Calculated properties

formula; symmetry; functional; lattice constant a [Å]; lattice constant b [Å]; lattice constant c [Å]; density [g/cm³]; mean distance to the nearest neighbour [Å]; shortest distance between two atoms [Å]
Pd7Fe2; Fmmm, No. 69; DFT-r2SCAN; 3.956; 11.10; 11.88; 10.91; 2.635; 2.625